DFT results

At the r²SCAN+rVV10 level, bare Pd(111) following oxygen adsorption, 7.6 × 10¹⁴ cm⁻² O added (0.79 nm² cell) (remark: a rebuilt layer, which a real surface needn't reach; from a provisional projection; its electronic state is in doubt; r2SCAN+rVV10's magnetism here may be an artefact) shows a mean O-Pd ICOHP (added O bonded to 3 Pd) of -3.21 eV and a mean O-Pd bond order ICOBI (added O bonded to 3 Pd) of 0.44.